{"formula": "Hf2S3Se", "sg": "P2_1/m", "xc": "HSE06+D3", "calculated lowest direct bandgap [eV]": 1.611}
{"formula": "Cs2MgCl4", "sg": "I4/mmm", "xc": "HSE06 hybrid DFT", "calculated lowest direct bandgap [eV]": 6.345}
{"formula": "CuPtBiS3", "sg": "P212121", "xc": "HSE06 hybrid DFT", "calculated lowest direct bandgap [eV]": 1.448}
{"formula": "AgGaSTe", "sg": "Cc", "case": "(010) surface, 8.4 Å film", "xc": "HISS", "calculated lowest direct bandgap [eV]": 2.679}
{"formula": "GeSi5", "sg": "P2_1/m", "case": "(010) surface, H-capped slab of thickness 7.7 Å", "xc": "HSE06 hybrid DFT", "calculated lowest direct bandgap [eV]": 1.819, "E_surf with the bulk solid and H2 molecules as reference states [J/m^2]": 0.130}
{"formula": "AlBiS2", "sg": "R-3m", "case": "(11-20) surface, 7.0 Å thick layer", "xc": "HSE06 hybrid DFT", "calculated lowest direct bandgap [eV]": 0.728}
{"formula": "Ga2AlSb3", "sg": "Cmc2_1", "case": "(100) surface, 13.0 Å thick layer", "xc": "r2SCAN+D3(BJ)-ATM", "calculated lowest direct bandgap [eV]": 1.363}
{"formula": "InGaAlP3", "sg": "Cmc2_1", "xc": "HSE06 hybrid DFT", "calculated lowest direct bandgap [eV]": 2.217}
{"formula": "InAl4As3Sb2", "sg": "C2", "case": "(100) surface, 18.8 Å thick layer", "xc": "HSEsol", "calculated lowest direct bandgap [eV]": 1.235}
{"formula": "K2NiF4-type K2ZnF4", "case": "(100) surface, 10.2 Å thick layer", "xc": "r2SCAN meta-GGA", "calculated lowest direct bandgap [eV]": 5.194}
{"formula": "MgCdSSe", "sg": "Pmn2_1", "case": "(100) surface, 10.4 Å thick layer", "xc": "r2SCAN+D3(BJ)", "calculated lowest direct bandgap [eV]": 2.762}
{"formula": "Hf2ZrSn2S10", "sg": "Cm", "xc": "HSE06+D3(BJ)", "calculated lowest direct bandgap [eV]": 1.771, "harmonic mean of the directional hole effective masses [m_0]": 0.776}